Calculations on nitrogen at the oxygen position neighboring phosphorus at the silicon position in hafnon (hafnium orthosilicate) with HSE06 (remark: N_O–P_Si(+6) may not be converged; N_O–P_Si(+5) may not be converged; the host may rearrange around N_O–P_Si(+6)) yield a transition level above valence band (+6/+5) of 0.29 eV and a transition level below conduction band (+6/+5) of 6.95 eV.
Calculations on a selenium antisite on the zinc site in CdZnSe2 [#122] with HSE06 (remark: further charges may be stable) yield a transition level above valence band (+2/+1) of 0.22 eV, a transition level below conduction band (+2/+1) of 1.68 eV, a transition level above valence band (+1/0) of 0.53 eV, a transition level below conduction band (+1/0) of 1.37 eV, a transition level above valence band (0/-2) of 1.84 eV and a transition level below conduction band (0/-2) of 0.06 eV.
Calculations on hydrogen at an interstitial site in MgCd3S4 [#215] with DD-RSH-CAM yield a transition level above valence band (+1/-1) of 2.75 eV and a transition level below conduction band (+1/-1) of 0.63 eV.
Calculations on Sn on In's site in InGa2Sb3 [Cc] with r2SCAN+rVV10 with HSE06 band edges yield a transition level above valence band (+1/0) of 0.64 eV and a transition level below conduction band (+1/0) of 0.00 eV.
With HSE06, we obtain for cadmium at the gallium position neighboring a missing nitrogen atom in alpha-gallium(III) nitride a transition level above valence band (+2/0) of 0.62 eV and a transition level below conduction band (+2/0) of 2.57 eV.
With HSE06, we obtain for Cl on O's site in Sr(NO3)2 [Pa-3] a transition level above valence band (+1/0) of 2.41 eV, a transition level below conduction band (+1/0) of 3.47 eV, a transition level above valence band (0/-1) of 2.96 eV and a transition level below conduction band (0/-1) of 2.92 eV.
With r2SCAN with HSE06 band edges, we obtain for antimony at the germanium position in SnGeO4 [#65] a transition level above valence band (+1/0) of 2.95 eV and a transition level below conduction band (+1/0) of 0.02 eV.
With DD-RSH-CAM, we obtain for a missing arsenic atom in Ba3(BO3)As [#194] (remark: further charges may be stable) a transition level above valence band (+2/+1) of 1.13 eV, a transition level below conduction band (+2/+1) of 1.74 eV, a transition level above valence band (+1/0) of 2.81 eV and a transition level below conduction band (+1/0) of 0.06 eV.
Calculations on F vacancy in BaZnAsF [P4/nmm] with HSE06 yield a transition level above valence band (+1/0) of 0.99 eV and a transition level below conduction band (+1/0) of 0.01 eV.
Calculations on aluminum at the germanium position in Dy3AgGeS7 [#173] with r2SCAN with HSE06 band edges (remark: 4f levels left out) yield a transition level above valence band (0/-1) of 0.04 eV and a transition level below conduction band (0/-1) of 2.88 eV.
With HSE06, we obtain for Sc on Mg's site in MgAl2TiO6 [R3] (remark: further charges may be stable) a transition level above valence band (+1/0) of 4.23 eV and a transition level below conduction band (+1/0) of 1.01 eV.
Calculations on Cu vacancy in CuHg2AlS4 [I-4] with DD-RSH-CAM yield a transition level above valence band (0/-1) of 0.98 eV and a transition level below conduction band (0/-1) of 0.79 eV.